{"formula": "free-standing α-PbO2-type (Pbcn) TiO2(001) slab with 6 cation layers", "case": "2×1 slab supercell, top and bottom each binding 3 H2O per 50 Å² cell, (hkl) in the 4.5 × 5.5 × 4.9 Å setting", "xc": "r²SCAN+rVV10", "remark": "not checked against measurements", "tensile (+) or compressive (−) surface stress along the cell's 9.07 Å axis [N/m]": -0.29, "surface stress in the in-plane direction orthogonal to the 9.07 Å edge of the surface cell (positive values tensile) [N/m]": 0.06, "absolute in-plane shear surface stress parallel to the 9.07 Å cell edge [N/m]": 0.27}